r2SCAN+rVV10 gives RhSnTe4 (space group #12) a nearest neighbours (Rh–Te) of 2.66 Å and a nearest neighbours (Sn–Te) of 2.91 Å.

r2SCAN+rVV10 gives La5S6 (space group #12) a nearest neighbours (La–S) of 2.91 Å.

r²SCAN predicts that Ca2Cu4AgGa3 (space group #115) has a nearest neighbours (Cu–Ga) of 2.40 Å, a nearest neighbours (Cu–Ag) of 2.55 Å and a nearest neighbours (Ca–Cu) of 3.17 Å.

r2SCAN+U gives SrAgCrF6 (space group #14) a nearest neighbours (Cr–F) of 1.89 Å, a nearest neighbours (Ag–F) of 2.26 Å and a nearest neighbours (Sr–F) of 2.47 Å.

r2SCAN+rVV10 gives C17H16O4 (space group #1) a nearest neighbours (C–H) of 1.08 Å, a nearest neighbours (C–O) of 1.36 Å and a nearest neighbours (C–C) of 1.38 Å.

r2SCAN+rVV10 predicts that C8H6CrO4 (space group P-1) has a nearest neighbours (H–C) of 1.08 Å, a nearest neighbours (C–O) of 1.15 Å and a nearest neighbours (Cr–C) of 1.83 Å.

r2SCAN+U gives β-CsCoO2 a nearest neighbours (Co–O) of 1.80 Å and a nearest neighbours (Cs–O) of 3.07 Å.

r²SCAN gives Sc6Si2AsSe3 (space group C2/m) a nearest neighbours (Sc–Si) of 2.65 Å, a nearest neighbours (Sc–As) of 2.70 Å and a nearest neighbours (Sc–Se) of 2.79 Å.

r²SCAN gives Ni3P-type Ta3Ge a nearest neighbours (Ta–Ge) of 2.62 Å.

r2SCAN+rVV10 gives LiIn3As2Se2 (space group #115) a nearest neighbours (Li–Se) of 2.53 Å and a nearest neighbours (In–As) of 2.62 Å.

r2SCAN+U gives PbCoRuO6 (space group #149) a nearest neighbours (Co–O) of 1.89 Å, a nearest neighbours (Ru–O) of 1.93 Å and a nearest neighbours (Pb–O) of 2.21 Å.

r²SCAN gives V8Cr2Mn (space group #12) a nearest neighbours (V–Cr) of 2.45 Å and a nearest neighbours (V–Mn) of 2.48 Å.